First-principles data

- amorphous oxide with a metal composition of In:Ga:Zn = 1:4:1, Ga atom (neighbours O at 1.84, 1.94, 2.00 and 2.06 Å; H at 1.57 Å; nearest metal Ga at 2.92 Å; 1.57 Å from the defect) at an O vacancy with one H 2.3 Å away (charge 0; as H on metal; the missing O was bonded to 1 In and 2 Ga; the metals nearest to the vacant site are Ga at 1.7 Å, Ga at 2.0 Å, In at 2.2 Å, Zn at 3.1 Å and Ga at 3.2 Å): LAK on r²SCAN geometries (remark: not checked against measurements; a learned potential made the glass; the isotropic part lacks core polarization; this form is never the stable one in HSE06) ⁶⁹Ga isotropic hyperfine coupling constant -120 MHz, ⁶⁹Ga principal hyperfine coupling (smallest in magnitude) -102 MHz, ⁶⁹Ga hyperfine tensor eigenvalue of second-largest magnitude -128 MHz, largest-magnitude ⁶⁹Ga A-tensor principal component -129 MHz